* hexagonal LaFe3Ge2 (P63/mmc), moments aligned ferromagnetically: DFT-PBEsol volume 16 Å³ per atom
* rhombohedral SrCa2Ni9 (R-3m): DFT-PBEsol volume 14 Å³ per atom
* monoclinic SbIn3S4Te2 (Cm), +1.6% [001] uniaxial strain: DFT-HSE06 volume 33 Å³ per atom
* orthorhombic Sc3ZnC (Cmcm): DFT-PBEsol volume 17 Å³ per atom